Computed values

r2SCAN gives the calcium zirconium oxide Ca₂Zr₃O₈ (Pm) a mass density of 4.72 g/cm³, an energy relative to the most stable decomposition products of 49 meV atom⁻¹ and a cohesion energy of 6.96 eV atom⁻¹. r2SCAN gives the Ti-Ga compound TiGa (I4₁/amd) a volume per atom of 16.3 Å3/atom.